Calculated properties

crystal, symmetry, system, functional, result, measured
monoclinic MoAu2PtO6, C2/c, -, DFT-r2SCAN, density 8.39 g/cm³; energy above competing phases 98 meV/atom; cohesive energy 4.46 eV/atom, -
trigonal SnCa2I3, P3m1, -, r2SCAN+rVV10, density 4.25 g/cm³; energy above competing phases 13 meV/atom; cohesive energy 3.56 eV/atom, -
BiFeO3, Pc, -, r2SCAN+U, density 7.66 g/cm³; energy above competing phases 7 meV/atom, BiFeO3 (R3c): density = 8.4 g/cm³
cubic Cs3Sb, -, -, r2SCAN+rVV10, density 4.61 g/cm³; energy above competing phases 5 meV/atom; cohesive energy 1.86 eV/atom, density = 4.4 g/cm³ (cubic)
monoclinic Ga4O5, P2_1, -, DFT-r2SCAN, density 4.69 g/cm³; energy above competing phases 92 meV/atom; cohesive energy 4.69 eV/atom, -
triclinic Sr2MgO6S, P-1, -, DFT-r2SCAN, density 4.16 g/cm³; energy above competing phases 140 meV/atom; cohesive energy 5.03 eV/atom, -
triclinic CuFeC2O6, P-1, -, r2SCAN+U+rVV10, density 4.20 g/cm³; energy above competing phases 0 meV/atom, -
hexagonal AlNiBaSi2, P-6m2, -, DFT-r2SCAN, density 4.63 g/cm³; energy above competing phases 18 meV/atom; cohesive energy 4.45 eV/atom; states at Fermi level 0.36 per eV per atom, -
trigonal NiMg2P2, P3, -, r2SCAN+rVV10, density 3.21 g/cm³; energy above competing phases 77 meV/atom; cohesive energy 3.77 eV/atom; states at Fermi level 0.17 per eV per atom, -
orthorhombic Ti3Al2O5, Pmma, -, r2SCAN+U, density 4.37 g/cm³; energy above competing phases 137 meV/atom, -
rhombohedral Sc2Ni2Te5, R-3m, -, r2SCAN+rVV10, density 6.23 g/cm³; energy above competing phases 51 meV/atom; cohesive energy 4.26 eV/atom; states at Fermi level 0.31 per eV per atom, -
epsilon-Al8Fe5, -, -, DFT-r2SCAN, density 4.81 g/cm³; cohesive energy 4.21 eV/atom; states at Fermi level 0.39 per eV per atom, -
Mn2InTiTe5, P1, -, r2SCAN+rVV10, density 5.46 g/cm³; energy above competing phases 30 meV/atom; cohesive energy 3.60 eV/atom; states at Fermi level 0.17 per eV per atom, -
triclinic Fe3N3H2, P1, -, DFT-r2SCAN, density 4.40 g/cm³; energy above competing phases 118 meV/atom; cohesive energy 4.21 eV/atom, -
triclinic NiLu2O4, P-1, -, r2SCAN+U, density 9.01 g/cm³; energy above competing phases 88 meV/atom, -
Cu4FeGaRh4O11, P3m1, -, r2SCAN+U, density 6.65 g/cm³; energy above competing phases 29 meV/atom, -
orthorhombic HfSi3, Pmma, -, DFT-r2SCAN, density 6.36 g/cm³; energy above competing phases 41 meV/atom; cohesive energy 5.48 eV/atom; states at Fermi level 0.18 per eV per atom, -
monoclinic CuYTeS, P2_1/c, -, r2SCAN+rVV10, density 6.06 g/cm³; energy above competing phases 17 meV/atom; cohesive energy 4.88 eV/atom, -
tetragonal Mo2O3, P4/mbm, NM calculation, DFT-r2SCAN, density 5.95 g/cm³; cohesive energy 5.72 eV/atom; states at Fermi level 0.159 per eV per atom, -
orthorhombic Cu2O5S, Fddd, -, r2SCAN+U, density 4.48 g/cm³, "Cu2O5S (dolerophanite, C2/m): density = 4.171 g/cm³ (298 K, X-ray density, X-ray diffraction)"
tetragonal AlCo4MoTi2, P4/mmm, -, DFT-r2SCAN, density 7.28 g/cm³; energy above competing phases 69 meV/atom; cohesive energy 5.02 eV/atom; states at Fermi level 0.42 per eV per atom, -
rhombohedral Be6BO6N, R3m, -, DFT-r2SCAN, density 3.10 g/cm³; cohesive energy 6.32 eV/atom, -
orthorhombic IrCr2Se5, Pnma, -, r2SCAN+rVV10, density 7.25 g/cm³; energy above competing phases 16 meV/atom; cohesive energy 4.24 eV/atom, -
tetragonal Cr8AlCu2GdS16, P-4m2, -, DFT-r2SCAN, density 4.02 g/cm³; cohesive energy 4.34 eV/atom, -
monoclinic Ru3S5F2, P2_1/c, -, r2SCAN+rVV10, density 5.64 g/cm³; energy above competing phases 75 meV/atom; cohesive energy 4.69 eV/atom; states at Fermi level 0.15 per eV per atom, -
orthorhombic VMgO3, Cmcm, -, r2SCAN+U, density 2.95 g/cm³; energy above competing phases -1 meV/atom, -
monoclinic GaS2, Cc, -, r2SCAN+rVV10, density 3.33 g/cm³; energy above competing phases 142 meV/atom; cohesive energy 3.60 eV/atom, -
cubic GeS2, Fd-3m, -, DFT-r2SCAN, density 3.86 g/cm³; energy above competing phases 164 meV/atom; cohesive energy 3.50 eV/atom, "GeS2 (orthorhombic, Fdd2): density = 2.94 g/cm³ (287 K); GeS2 (phase not stated): cohesive energy = 3.63 eV per atom (heats of formation)"
orthorhombic BeHfB2, Pnma, -, DFT-r2SCAN, density 8.72 g/cm³; energy above competing phases 403 meV/atom; cohesive energy 6.04 eV/atom; states at Fermi level 0.17 per eV per atom, -
trigonal GaRhYSb3, P3m1, -, r2SCAN+rVV10, density 7.10 g/cm³; energy above competing phases 91 meV/atom; cohesive energy 4.28 eV/atom; states at Fermi level 0.21 per eV per atom, -
Zr4TaWTc4C5, Pmmn, -, DFT-r2SCAN, density 9.80 g/cm³; energy above competing phases 45 meV/atom; cohesive energy 7.39 eV/atom; states at Fermi level 0.31 per eV per atom, -
triclinic TeSO, P1, -, r2SCAN+rVV10, density 4.39 g/cm³; energy above competing phases 60 meV/atom; cohesive energy 3.35 eV/atom; states at Fermi level 0.06 per eV per atom, -